Task: estimate the r²SCAN result for the Lomer edge dislocation in Si (Fd-3m) (Burgers vector 1/2⟨110⟩, line along ⟨110⟩, glide plane (001), core structure: 5/7 ring, dipole array with cores 19 Å apart) (remark: not checked against measurements; the crystal between the cell's cores is strongly sheared; a wider core structure is lower).
Answer: line energy (core and elastic parts) 1.163 eV/Å

Task: estimate the r²SCAN result for In in the fcc-Cu Σ9(111)/(-1-15)[1-10] asymmetric tilt GB (solute on the Cu site 1.2 Å away from the interface plane, boundary area of 1.00 nm² per solute atom) (remark: this method missed its lab check).
Answer: segregation energy from a substitutional site in bulk Cu (negative if bound) -0.41 eV

Task: estimate the r²SCAN-D4//ωB97X-D3(BJ) result for the gas-phase conversion of ScH2Br to ScH3 via protonolysis by H2 with release of HBr (remark: the same calculation in ωB97M-V missed its lab check on transition metals' reaction enthalpies).
Answer: reaction enthalpy at 298 K 229.8 kJ/mol

Task: estimate the HSE06 on r²SCAN geometries result for an O atom (bonded to 3 Ga; 3.21 Å from the defect) at an O vacancy (charge +2; the missing O was bonded to 1 In and 2 Ga; nearest metals Ga at 2.4 Å, In at 2.5 Å, Ga at 2.5 Å, In at 3.1 Å and Ga at 3.6 Å) in a-In-Ga-O (cation ratio In:Ga = 1:2) (remark: such values missed their lab check; a learned potential made the glass; includes a lasting rearrangement of the glass).
Answer: quadrupole coupling C_Q of ¹⁷O 5.32 MHz

Q: What does r²SCAN give for the nitrogen-containing Σ = 3 (112)[1-10] symmetrical tilt boundary in face-centred cubic Ir (at interstitial sites, 5.52 atoms nm⁻² of solute) (remark: the solute changed the boundary's structure)?
A: The shortest N-Ir distance is 1.94 Å, the Bader charge of the N solute is -0.88 e and the expansion normal to the boundary, relative to the clean one is 0.29 Å.

Q: What does B3LYP-D4/C-PCM give for the second transition state in the aqueous cleavage of the Si-O bond of SiF3-OAl(OH)3⁻ (a cluster model of a silicate of Al) by F⁻ (3 further explicit waters, etchant at 1 mol/L, associative path; at this point: Si-O forms) (remark: continuum solvation is poor at so high a charge)?
A: The Si-O distance (bond to the leaving group) is 1.657 Å, the magnitude of the imaginary frequency is 97 cm-1, the Si-O distance (forming bond) is 2.611 Å and the angle between the forming bond and the bond to the leaving group is 80 degrees.

Q: What does r²SCAN give for As on O's site in cubic SrTiO3 (Pm-3m)?
A: The local moment on the As atom (charge +6, in its PAW sphere) is 0.26 μB.

Q: What does r²SCAN give for a Zn atom (bonded to 4 O; to 5 O without the defect; 3.42 Å from the defect) at interstitial H (charge -1; as a hydroxyl; nearest metals Zn at 2.3 Å, Zn at 2.5 Å, Zn at 2.8 Å, Zn at 3.0 Å and Zn at 3.4 Å) in a-Ga-Zn-O (cation ratio Ga:Zn = 1:5) (remark: not checked against measurements; a learned potential made the glass; metals trap two of the electrons, and in HSE06 such forms are almost never as stable as charge +1; includes a lasting rearrangement of the glass; without the cell's charged background, about 0.2 eV higher per unit of positive charge; with the core hole its sign may differ)?
A: The initial-state Zn 1s binding-energy shift (relative to its element's mean in the defect-free film) is 0.01 eV and the initial-state Zn 1s binding-energy shift (relative to the same atom without the defect) is 0.27 eV.

Q: What does HSE06//r²SCAN+rVV10 give for the reaction 1/2 O2(g) → O(surface) on O/H:Ge(100)-(2×1) (one H on every dimer atom, 12.5 O nm⁻²) (1.28 nm² slab cell) (remark: r2SCAN+rVV10 missed its lab check on metals; a rebuilt layer, which a real surface needn't reach)?
A: The mean reaction energy (from zero up to this coverage) is -2.62 eV and the mean reaction energy (from 6.2 per nm² up to this coverage) is -2.67 eV.

Task: estimate the r²SCAN+rVV10 result for O2 adsorbed on fluorinated hexagonal La2O3(0001) with 15.0 F per nm² (coverage 0.83 × 10¹⁴ cm⁻², molecular state) (remark: one of several forms of this termination; the surface is metastable, as it has a lower form).
Answer: net Bader charge on the adsorbate 0.00 e, vacuum level shift on adsorption -0.09 eV and magnitude of the adsorbate's Hirshfeld spin moment 1.97 μB

Task: estimate the r²SCAN+rVV10 result for a free-standing (-111) film of 6 cation layers cut from monoclinic (P21/c) Hf0.5Zr0.5O2 (Hf and Zr in alternate planes, bare, doped with 2 In for Hf and 1 O vacancy per 44 Å² cell, dopants in the middle layers) (remark: not checked against measurements).
Answer: mean change on doping in the bond vectors of cation layer 1 (counted from the surface, mean of both faces) 0.02 Å, mean change on doping in the bond vectors of cation layer 2 (counted from the surface, mean of both faces) 0.04 Å and mean change on doping in the bond vectors of cation layer 3 (counted from the surface, mean of both faces) 0.24 Å

Q: What does ωB97M-V//ωB97X-D3(BJ) (ωB97X-V for some structures) give for the homogeneous gas reaction in which WH(O)F3 and SiH4 swap ligands to yield WH2(O)F2 and SiH3F?
A: The Eckart tunneling factor at the highest transition state (100 °C) is 1, the Eckart tunneling factor at the highest transition state (200 °C) is 1, the Eckart tunneling factor at the highest transition state (300 °C) is 1 and the Eckart tunneling factor at the highest transition state (400 °C) is 1.

Task: estimate the r²SCAN with a full core hole result for the mean spectrum of 8 random O atoms in amorphous InGaZnO4 generated with a cooling rate of 3 K/ps (melt-quench model no. 7, without defects, 1 eV smearing, energy calibration from the experimental ZnO peak position) (remark: such values missed their lab check; a learned potential made the glass).
Answer: onset of the O K-edge absorption (where the cross-section reaches 0.25 Mb) 532.14 eV, centroid of the O K-edge absorption (over 528 to 548 eV) 538.63 eV and peak energy of the O K-edge absorption (the only peak) 534.5 eV

Q: What does r²SCAN ΔSCF on r²SCAN+rVV10 geometries give for a C atom (in a molecule with no bond to the surface; bonded to 2 H, N and C; C-N 1.46 Å, C-C 1.52 Å) of intact adsorbed Ta(NtBu)(NEt2)3 on Si3N4(0001) (β phase, NH2: 6.0 nm⁻², NH: 6.0 nm⁻²) (surface coverage 0.67 nm⁻²) (remark: not checked against measurements)?
A: The core-level C 1s binding-energy shift (relative to C bonded to 2 H, N and C in gaseous Ta(NtBu)(NEt2)3, a mean over 6 such atoms) is -1.39 eV, the initial-state part of the C 1s shift (relative to C bonded to 2 H, N and C in gaseous Ta(NtBu)(NEt2)3, a mean over 6 such atoms) is -0.49 eV and the final-state (screening) part of the C 1s shift (relative to C bonded to 2 H, N and C in gaseous Ta(NtBu)(NEt2)3, a mean over 6 such atoms) is -0.90 eV.

Task: estimate the TASK on r²SCAN+rVV10 geometries result for a wurtzite AlN(0001) slab between two TiC(110) contacts held at equal potential (t = 8 cation layers, B1 TiC strain-matched to the film, single-domain state) (remark: not checked against measurements; an electrode reconstructed; an interface reacted).
Answer: out-of-plane electric field in the film (negative if it opposes the polarization) -2.7 MV/cm

Q: What does r²SCAN (VASP) give for Ge_N at the (111) intrinsic stacking fault in aluminium nitride (F-43m) (in the q = -1 charge state) (remark: not checked against measurements; uncertain by about 0.02 eV from the potential step across the fault)?
A: The segregation energy (on the site nearest the fault plane, negative if bound, from the side of the polar fault on which the guest's energy is lower) is 0.509 eV and the segregation energy (on the lowest site near the fault, negative if bound, from the side of the polar fault on which the guest's energy is lower) is 0.082 eV.